crystal, system, functional, remark, quadrupole coupling C_Q of ¹⁷O [MHz]
"InGaZnO₄ (amorphous, quench rate = 270 K/ps)", "O atom (bonded to 2 Ga and 1 Zn; 3.15 Å from the defect) at an O vacancy (charge 0; the missing O was bonded to 1 In and 2 Zn; nearest metals Zn at 1.7 Å, Zn at 1.7 Å, In at 2.5 Å, Ga at 3.6 Å and Zn at 3.6 Å)", HSE06 on r2SCAN geometries, such values missed their lab check; a learned potential made the glass, 5.15